Rh2Pd7 in Fmmm
functional: PBEsol
remark: doubtful
magnetic moment: 0.3 μB/atom